According to vdW-DF3-opt2, a neutral In interstitial in In7AlAs8 (space group R3m) (48-atom cell) has a computed gap between filled and empty levels of 0.000 eV.
According to hybrid DFT (HSE06), Cd_Cu in CZTSe (Cu2ZnSnSe4) (space group I-42m) (site fraction 1/8) has a computed gap between filled and empty levels of 0.000 eV.
At the DFT (r2SCAN) level, V_O⁰ (next to 4 Ni and 2 Zn) in Ni4ZnO5 (space group C2/m) (calculated in a cell of 30 atoms) (remark: not the ground state) shows a computed gap between filled and empty levels of 0.000 eV.
According to DFT (r2SCAN), Sn_Ga in GeGa2O4 (space group Ama2) (site fraction 1/12) has a computed gap between filled and empty levels of 1.089 eV.
According to DFT (PBEsol), Sb_Pb (site 2 of 3) in Pb4SSe3 (space group Imm2) (site fraction 1/16) has a computed gap between filled and empty levels of 0.000 eV.
According to HSE06+D3(BJ), Sc substituting for Zr (site 1 of 3) in HfZr3S7Se (space group P3m1) (1 in 9) has a computed gap between filled and empty levels of 0.000 eV.
According to hybrid DFT (HSE06), H_i⁰ in In3Ga3AlSb7 (space group Cm) (calculated in a cell of 42 atoms) has a computed gap between filled and empty levels of 0.000 eV.
According to hybrid DFT (HSE06), Hg_Ag in CsRb2Ag3Bi2 (space group R-3m) (site fraction 1/12) has a computed gap between filled and empty levels of 0.000 eV.
According to DSH, F substituting for O (next to 1 Nb) in Mg3Nb2O8 (space group C2/m) (1 in 16) has a computed gap between filled and empty levels of 4.049 eV, a net spin moment of the cell of 1 μB and a largest spin moment on one atom of 0.780 μB.
According to DFT (PBEsol), In2PBi (space group I-42d) has a computed gap between filled and empty levels of 0.000 eV.
According to DFT (PBEsol), Zn_Tl (4-fold site) in tetragonal thallium monosulfide (space group I4/mcm) (site fraction 1/16) has a computed gap between filled and empty levels of 0.000 eV.
At the hybrid DFT (HSE06) level, a neutral H vacancy in Na2HOBr (space group P21/m) (30-atom cell) shows a computed gap between filled and empty levels of 3.002 eV, a net spin moment of the cell of 1 μB and a largest spin moment on one atom of 0.902 μB.
At the hybrid DFT (HSE06) level, Sn_In (site 2 of 4) in In4NAs3 (space group P21) (site fraction 1/16) (remark: doubtful: the moment doesn't fit the electron count, so bands are partly filled on this k-mesh) shows a computed gap between filled and empty levels of 0.000 eV, a net spin moment of the cell of 0.750 μB and a largest spin moment on one atom of 0.115 μB.
At the TASK level, S substituting for P (site 5 of 5) in Ba2P7I (space group P21/m) (1 in 28) shows a computed gap between filled and empty levels of 0.550 eV.
At the r2SCAN0 level, ZnVF5 (space group C2/c) shows a computed gap between filled and empty levels of 4.958 eV and a largest spin moment on one atom of 1.884 μB.
According to hybrid DFT (HSE06), V_Br⁰ (site 3 of 4) in molybdenum tribromide (MoBr3) (space group Pmmn) (calculated in a cell of 32 atoms) has a computed gap between filled and empty levels of 1.763 eV, a net spin moment of the cell of 1 μB and a largest spin moment on one atom of 2.222 μB.
According to hybrid DFT (HSE06), V_Sr⁰ (9-fold site) in Sr2As (space group I4/mmm) (calculated in a cell of 30 atoms) has a computed gap between filled and empty levels of 0.000 eV and a largest spin moment on one atom of 0.061 μB.
At the hybrid DFT (HSE06) level, V_Si⁰ (site 7 of 14) in GeSi7 (space group R3m) (calculated in a cell of 48 atoms) shows a computed gap between filled and empty levels of 0.000 eV.
According to hybrid DFT (HSE06), P_In⁰ (site 2 of 2) in In4Ga2P3Sb3 (space group C2) (calculated in a cell of 24 atoms) has a computed gap between filled and empty levels of 0.000 eV.
According to rVV10, a neutral Se vacancy in Te2Se (space group R3m) (48-atom cell) has a computed gap between filled and empty levels of 0.000 eV.
According to DFT (PBEsol), Rh substituting for Mg in Mg2SiO4 (space group Fd-3m) (1 in 8) has a computed gap between filled and empty levels of 0.000 eV.
According to rVV10, a neutral Se vacancy (site 3 of 4) in In3GaSe4 (space group R3m) (32-atom cell) has a computed gap between filled and empty levels of 0.090 eV.
According to DFT (r2SCAN), V_Sn⁰ (next to 3 Ge and 1 Sn) in Sn3GeSi8 (space group P3m1) (calculated in a cell of 48 atoms) (remark: doubtful: the moment doesn't fit the electron count, so bands are partly filled on this k-mesh) has a computed gap between filled and empty levels of 0.000 eV.
At the hybrid DFT (HSE06) level, V_Tl⁰ in Fr2NaTlF6 (space group Fm-3m) (calculated in a cell of 40 atoms) (remark: doubtful: the cell's symmetry or starting geometry may have kept it from a lower structure) shows a computed gap between filled and empty levels of 0.133 eV and a largest spin moment on one atom of 0.386 μB.
According to DFT (PBEsol), Cd_In in Ag2In2SSe3 (space group C2) (site fraction 1/8) has a computed gap between filled and empty levels of 0.000 eV.
At the hybrid DFT (HSE06) level, a neutral As vacancy (next to 3 Ga and 1 In) in InGa3N2As2 (space group P3m1) (32-atom cell) shows a computed gap between filled and empty levels of 0.000 eV.
At the optB88-vdW level, Cd_Zn (site 1 of 2) in Zn2In2S5 (space group R3m) (site fraction 1/8) shows a computed gap between filled and empty levels of 0.103 eV.
According to DFT (r2SCAN), Ga_P⁰ (site 1 of 5) in Ga6P5Sb (space group P3m1) (calculated in a cell of 48 atoms) has a computed gap between filled and empty levels of 0.000 eV.
According to DFT (r2SCAN), Er substituting for Y in YSnF7 (space group P21) (1 in 4) has a computed gap between filled and empty levels of 3.664 eV.
At the r2SCANh level, Sn5Ge2Si9 (space group P1) shows a computed gap between filled and empty levels of 0.025 eV.
At the DFT (r2SCAN) level, Sn substituting for V in a sheet of VTe4 (1 in 4) (remark: doubtful: the moment doesn't fit the electron count, so bands are partly filled on this k-mesh) shows a computed gap between filled and empty levels of 0.000 eV.
According to r2SCANh, I_S (site 4 of 4) in 8H-zinc sulfide (3.12% I doping) has a computed gap between filled and empty levels of 0.000 eV.